DFT results

r2SCAN+U gives the (001) surface of CoBa2O4 (space group Pnma) (terminated by Ba over 2 O) a filled surface states above valence top of 0.29 eV and a tensile surface stress averaged over directions of 0.4 N/m.

r²SCAN gives the (001) surface of Gd2SiO5 (space group C2/c) (terminated by Gd over O) a filled surface states above valence top of 0.13 eV, an empty surface states below conduction bottom of 0.54 eV and a tensile surface stress averaged over directions of 0.2 N/m.

r²SCAN gives the (010) surface of Mo2K2O7 (space group P-1) (terminated by 2 O over K) a filled surface states above valence top of 0.32 eV and a tensile surface stress averaged over directions of -0.1 N/m.

r²SCAN gives the (010) surface of Ca3TeO6 (space group P21/c) (terminated by O over O and CaO) a filled surface states above valence top of 0.85 eV, an empty surface states below conduction bottom of 0.44 eV and a tensile surface stress averaged over directions of -0.2 N/m.

r²SCAN predicts that the (100) surface of Zn2SiO4-III (space group Pnma) (ending in Zn2O2 over O) has a filled surface states above valence top of 0.43 eV and a tensile surface stress averaged over directions of -0.7 N/m.

r²SCAN predicts that the (001) surface of β-ZnC2O4 (terminated by O over O and C) has a filled surface states above valence top of 0.10 eV and a tensile surface stress averaged over directions of 0.6 N/m.

r²SCAN predicts that the (110) surface of half-Heusler CoTiAs (terminated by CoTiAs over CoTiAs) has a filled surface states above valence top of 0.40 eV, an empty surface states below conduction bottom of 0.85 eV and a tensile surface stress averaged over directions of 1.4 N/m.

r²SCAN predicts that the (101) surface of W2CuBiO8 (space group P-1) (terminated by O over O and O) has a filled surface states above valence top of 0.18 eV and a tensile surface stress averaged over directions of 1.6 N/m.

r²SCAN gives the (101) surface of GdLiCl4 (space group I41/a) (terminated by Cl over Li) a filled surface states above valence top of 0.33 eV and a tensile surface stress averaged over directions of 0.3 N/m.

r²SCAN predicts that the (110) surface of TaCuO3 (space group C2/m) (terminated by O over O and Cu) has a filled surface states above valence top of 0.89 eV and a tensile surface stress averaged over directions of 0.8 N/m.

r²SCAN gives the (0001) surface of BaZnC2O6 (space group R-3) (terminated by half a plane of Zn over CO3) a filled surface states above valence top of 0.12 eV and a tensile surface stress averaged over directions of 1.0 N/m.

r²SCAN predicts that the (101) surface of α-NaNH2 (space group Fddd) (ending in H over Na) has a filled surface states above valence top of 0.14 eV and a tensile surface stress averaged over directions of 0.0 N/m.

r²SCAN predicts that the (101) surface of TaGaSr2O6 (space group I4/m) (terminated by half a plane of Ga over O) has a filled surface states above valence top of 0.21 eV, an empty surface states below conduction bottom of 1.42 eV and a tensile surface stress averaged over directions of -1.8 N/m.

r²SCAN gives the (102) surface of CeHf3O8 (space group P-1) (ending in CeHfO6 over 2 Hf) a filled surface states above valence top of 0.17 eV, an empty surface states below conduction bottom of 0.29 eV and a tensile surface stress averaged over directions of 1.8 N/m.

r²SCAN gives the (21-34) surface of La3RhO6 (space group R-3) (ending in La3RhO6 over La3RhO6) a filled surface states above valence top of 0.34 eV, an empty surface states below conduction bottom of 1.10 eV and a tensile surface stress averaged over directions of 0.4 N/m.

r²SCAN predicts that the (12-2) surface of Nb2Cu3O8 (space group P-1) (terminated by CuO3 over CuNb2O2) has a filled surface states above valence top of 0.32 eV, an empty surface states below conduction bottom of 0.17 eV and a tensile surface stress averaged over directions of 1.0 N/m.

r2SCAN+U+rVV10 gives the (31-1) surface of VF4 (space group P21/c) (terminated by F (out of V2F2) over 2 F, F, V2F (out of V2F2) and F) a filled surface states above valence top of 1.09 eV and a tensile surface stress averaged over directions of -0.1 N/m.

r2SCAN+rVV10 predicts that the (103) surface of V2O5 (space group Pnma) (ending in 2 O (out of VO2) over O (out of VO2), O, O, V, V, VO (out of VO2), V (out of VO2) and 2 O) has a filled surface states above valence top of 0.86 eV, an empty surface states below conduction bottom of 0.15 eV and a tensile surface stress averaged over directions of 1.2 N/m.

r2SCAN+rVV10 gives the (110) surface of defect chalcopyrite In2ZnSe4 (terminated by half a plane of ZnIn over Se) a filled surface states above valence top of 0.10 eV and a tensile surface stress averaged over directions of 0.7 N/m.

r²SCAN gives the (100) surface of Mg(NO3)2 (space group Pa-3) (ending in half a plane of Mg over O) a filled surface states above valence top of 0.81 eV, an empty surface states below conduction bottom of 0.54 eV and a tensile surface stress averaged over directions of -0.2 N/m.

r2SCAN+rVV10 predicts that the (331) surface of Na2Te (space group Fm-3m) (terminated by Na over Te) has a filled surface states above valence top of 0.14 eV and a tensile surface stress averaged over directions of 0.1 N/m.

r²SCAN predicts that the (010) surface of olivine Mg2GeO4 (terminated by half a plane of Mg over O) has a filled surface states above valence top of 0.35 eV, an empty surface states below conduction bottom of 0.29 eV and a tensile surface stress averaged over directions of 0.6 N/m.

r²SCAN gives the (11-1) surface of CaNb2O(P4O13)(P2O7) (space group C2/m) (ending in half a plane of O over Ca) a filled surface states above valence top of 1.35 eV and a tensile surface stress averaged over directions of 1.6 N/m.

r²SCAN gives the (100) surface of BaTi2O5 (space group Pnma) (ending in Ba over O and O) a filled surface states above valence top of 0.13 eV and a tensile surface stress averaged over directions of -0.3 N/m.

r²SCAN gives the (101) surface of LaBO3 (space group Pnma) (ending in 2 O over La) a filled surface states above valence top of 0.20 eV, an empty surface states below conduction bottom of 0.38 eV and a tensile surface stress averaged over directions of 0.3 N/m.

r²SCAN predicts that the (001) surface of CaAlTaO5 (space group C2/c) (ending in half a plane of CaAlO over O) has a filled surface states above valence top of 0.43 eV and a tensile surface stress averaged over directions of 2.7 N/m.

r2SCAN+rVV10 gives the (010) surface of C6H5Br3Se (space group C2/c) (ending in half a plane of Br over 2 Se) a filled surface states above valence top of 0.14 eV and a tensile surface stress averaged over directions of 0.1 N/m.

r2SCAN+rVV10 gives the (011) surface of GdCsSiS4 (space group P212121) (terminated by half a plane of S over half a plane of Gd, S, Si, half a plane of S and S) a filled surface states above valence top of 0.29 eV and a tensile surface stress averaged over directions of 0.1 N/m.

r2SCAN+rVV10 predicts that the (101) surface of MgCs2Cl4 (space group Pnma) (terminated by 2 Cl over Cs and Cl) has a filled surface states above valence top of 0.77 eV, an empty surface states below conduction bottom of 0.12 eV and a tensile surface stress averaged over directions of -0.1 N/m.

r²SCAN predicts that the (100) surface of In2Sr2O5 (space group C2/m) (terminated by O over SrO) has a filled surface states above valence top of 0.16 eV, an empty surface states below conduction bottom of 0.13 eV and a tensile surface stress averaged over directions of 2.2 N/m.

r²SCAN predicts that the (10-12) surface of CaZrTeO6 (space group P-31c) (ending in O over O, O and O) has a filled surface states above valence top of 0.65 eV, an empty surface states below conduction bottom of 0.58 eV and a tensile surface stress averaged over directions of 0.8 N/m.

r²SCAN gives the (11-20) surface of glaserite-type Mo2NaCs3O8 (terminated by 2 O over Cs3NaMo2O4) a filled surface states above valence top of 0.35 eV and a tensile surface stress averaged over directions of 0.2 N/m.